Calculated properties

Task: estimate the mBEEF result for Cs$_{2}$SCl$_{6}$ (Fm$\bar{3}$m).
Answer: mean electron mass 0.81 m_e

Task: estimate the r2SCAN result for ScGe2InSeS4 (Cm).
Answer: lowest optical phonon at the zone centre (negative if imaginary) -113.1 cm⁻¹

Task: estimate the OFR2 result for LaAuZnGa$_{2}$ (I$\bar{4}$m2).
Answer: energy of formation -0.66 eV/atom

Q: What does HSE12s give for MgZr$_{2}$Al (P4/mmm)?
A: The density of states within about 0.2 eV of the Fermi level is 0.522 states/eV per atom and the mean Fermi velocity is 5.392 10⁵ m/s.

Q: What does r2SCAN give for Ba3SrNb2O9 (P-3m1) (+3% uniaxial strain along [11-20])?
A: The energy relative to the unstrained cell is 6.461 meV/atom and the uniaxial stress, positive in tension is 4.365 GPa.

Task: estimate the r2SCAN result for NaScW2O8 (I-4).
Answer: volume 11.6 Å³/atom

Q: What does r2SCAN+D3(BJ)-ATM give for SrCa3O4 (Pm-3m) (+3% biaxial strain in the (001) plane, other dimensions held)?
A: The static permittivity is 26.1.

Q: What does PET-MAD-S 1.6 (machine-learned potential) give for Ba2Sr2ZnCd (Amm2)?
A: The energy of formation is -0.18 eV/atom.

Task: estimate the WC result for ScAlGa (Cmcm) (at the lattice parameters of ScAlSi).
Answer: density of states within about 0.2 eV of the Fermi level 0.494 states/eV per atom

Q: What does PBEsol give for CsRbO (F$\bar{4}$3m)?
A: The elastic constant C44 is 0.49 GPa and the Poisson's ratio (Hill average) is 0.390.

Task: estimate the HSE06 result for ScInAl$_{2}$N$_{4}$ (C2/m) (at 2 GPa).
Answer: calculated band gap 3.21 eV

Task: estimate the r2SCAN result for RbNaGe$_{2}$H$_{6}$ (Pm) (at the lattice parameters of KNaGe$_{2}$H$_{6}$).
Answer: mean distance to the nearest neighbour 1.811 Å and mean distance from the Rb site to its 9 nearest neighbours 2.875 Å

Task: estimate the MACE-MPA-0 (machine-learned potential) result for Cd3S2Se (Immm).
Answer: volume 21.8 Å³/atom

Task: estimate the r2SCAN result for Mg5S4Se (I4/mmm) (remark: doubtful).
Answer: mean electron mass 0.35 m_e

Q: What does vdW-DF3-opt1 give for ZrIr2In (Pmmm)?
A: The calculated band gap is 0.00 eV.

Task: estimate the MACE-MPA-0 (machine-learned potential) result for MnIr$_{2}$ (Cmmm) (remark: without LO-TO splitting).
Answer: top optical phonon 219 cm-1